At the BEEF-vdW level, Li7Cu (Fm-3m) shows an average DOS within approximately ±0.2 eV of the Fermi level of 0.438 states/eV per atom.

At the DFT-HSE06 level, Ag2Pd2SbAs (P4mm) shows an average DOS within approximately ±0.2 eV of the Fermi level of 0.333 states/eV per atom.